a Σ5(210) grain boundary in Cu, second form, with O in hole 1 | r2SCAN meta-GGA | GB excess volume 0.497 Å | grain boundary specific resistivity 0.569 fΩ m²